Calculated properties

Calculations on orthorhombic Ga2AlAs3 (F222) with PBEsol yield an average volume per atom of 18.3 A^3/atom.